DFT results

[r2SCAN meta-GGA] V4Mo3Cr (space group P4/mmm): imaginary part of the interband dielectric function at 3 eV = 24, imaginary part of the interband dielectric function at 5 eV = 13